Calculated properties

## hexagonal YZnGe (P63/mmc), In substitutional on Zn (InZn), 6.25% In
PBEsol results
electronic DOS in a window of about ±0.4 eV centered on the Fermi energy: 0.264 states/eV per atom

## rhombohedral Mg4PdAg2 (R-3m), Pt substitutional on Ag (PtAg), 1 in 8
HSE06 results
electronic DOS in a window of about ±0.4 eV centered on the Fermi energy: 0.296 states/eV per atom

## monoclinic ordered WTe0.75S1.25 (Pm)
LDA results
electronic DOS in a window of about ±0.4 eV centered on the Fermi energy: 0.271 states/eV per atom

## monoclinic MgYAg6 (C2/m), Hf substitutional on Y (HfY), 1 in 4
GAM results
electronic DOS in a window of about ±0.4 eV centered on the Fermi energy: 0.375 states/eV per atom

## rhombohedral perovskite LaNiO3, Sc substitutional on Ni (ScNi), 1 in 8
r2SCAN+rVV10 results
electronic DOS in a window of about ±0.4 eV centered on the Fermi energy: 0.109 states/eV per atom
spin polarization P close to the Fermi level: 92.80 %
M_tot per cell: 7 μ_B
largest local spin magnetic moment μ_spin: 1.237 μ_B

## rhombohedral IrRh2Ni2Al5 (R3m), Si substitutional on Al (SiAl) (next to 1 Ir, 1 Ni and 6 Rh), 5% Si
HSE06 results
electronic DOS in a window of about ±0.4 eV centered on the Fermi energy: 0.272 states/eV per atom

## monoclinic SnV2S6 (C2/m)
r2SCAN+D3(BJ) results
electronic DOS in a window of about ±0.4 eV centered on the Fermi energy: 0.372 states/eV per atom
spin polarization P close to the Fermi level: 72.80 %
largest local spin magnetic moment μ_spin: 1.166 μ_B

## monoclinic La2Te5 (P21/m), Se substitutional on Te (SeTe) (site 5 of 5), 1 in 20
r2SCAN+D3(BJ) results
electronic DOS in a window of about ±0.4 eV centered on the Fermi energy: 0.226 states/eV per atom